DFT results

Q: What does DFT-LDA give for Zr₅Ni₄Al intermetallic (P4/m) (+1.6% uniaxial deformation along [110], cell otherwise fixed)?
A: The near-Fermi-level density of states (DOS, window half-width ≈ 0.2 eV) is 0.717 states/eV per atom.